{"compound": "trigonal SrMn₂Sb₂", "space_group": "P-3m1", "method": "DFT-PBE", "E_f [eV per atom]": -0.30}
{"compound": "orthorhombic TlOBr", "space_group": "Pmmn", "method": "r²SCAN+rVV10", "E_f [eV per atom]": -0.73}
{"compound": "rhombohedral MgSiF₆", "space_group": "R-3", "method": "DFT-r2SCAN", "E_f [eV per atom]": -3.61}
{"compound": "tetragonal ZnNiO₂", "space_group": "P4/mmm", "method": "r²SCAN+U", "E_f [eV per atom]": -1.42}
{"compound": "tetragonal Li₄LaAl₈", "space_group": "I4/mmm", "method": "DFT-PBE", "E_f [eV per atom]": -0.23}
{"compound": "HfRuPt2", "space_group": "P4/mmm", "method": "DFT-r2SCAN", "E_f [eV per atom]": -0.88}
{"compound": "EuCuOSe", "space_group": "P4/nmm", "method": "DFT-r2SCAN", "E_f [eV per atom]": -1.85}
{"compound": "Mg2BeN2", "space_group": "P21/c", "method": "DFT-r2SCAN", "E_f [eV per atom]": -0.90}
{"compound": "MnCrF6", "space_group": "P-1", "method": "r²SCAN+U+rVV10", "E_f [eV per atom]": -2.88}
{"compound": "triclinic NbNS₄", "space_group": "P-1", "method": "r²SCAN+rVV10", "E_f [eV per atom]": -0.61}
{"compound": "cubic LiBeN", "space_group": "P2₁3", "method": "DFT-r2SCAN", "E_f [eV per atom]": -0.95}
{"compound": "monoclinic BaAlH₃", "space_group": "P2₁/m", "method": "DFT-r2SCAN", "E_f [eV per atom]": -0.44}
{"compound": "tetragonal GdPtZn₂", "space_group": "I4/mmm", "method": "DFT-r2SCAN", "E_f [eV per atom]": -0.60}
{"compound": "gurimite (Ba₃V₂O₈)", "method": "DFT-PBE", "E_f [eV per atom]": -2.90}
{"compound": "orthorhombic LiMnFeCl₆", "space_group": "Pnn2", "method": "r²SCAN+U", "E_f [eV per atom]": -1.45}
{"compound": "orthorhombic KSnF₅", "space_group": "C222₁", "method": "DFT-PBE", "E_f [eV per atom]": -2.63}